{"compound": "ordered TiSi0.5Ge0.5", "space_group": "#47", "system": "neutral Ti vacancy (VTi) (site 2 of 2), calculated in a cell of 32 atoms", "method": "PBE", "density of states within about 0.4 eV of the Fermi level [states/eV per atom]": 0.696}
{"compound": "Pt4NiSi5", "space_group": "P3m1", "system": "Au substituting for Pt (site 2 of 4), 1 in 12", "method": "LAK", "remark": "doubtful: it includes the strain energy of another functional's geometry", "substitution energy [eV]": 1.6}
{"compound": "A-type Y2O3", "space_group": "P-3m1", "system": "neutral Y interstitial, 30-atom cell, Y-rich", "method": "PBEsol", "formation energy [eV]": 5.4}
{"compound": "MgCdF4", "space_group": "P4/mmm", "method": "LDA", "hole mass (harmonic mean over directions) [m_e]": 1.984}